formula; space group; method; remark; E_form [eV/atom]; expt.
Mo4SSe4Te3; Pm; rev-vdW-DF2; -; -0.5; -
ordered Sc0.5Al0.5N; Cm; r²SCAN; -; -1.8; -
gamma-tellurium dioxide; P212121; MACE-MPA-0 (machine-learned potential); -; -1.2; TeO2 (P41212): formation enthalpy = -322.6 kJ/mol (298 K)
Ga2InO6Sc; Cm; r²SCAN; doubtful: it includes the strain energy of another functional's geometry; -2.5; -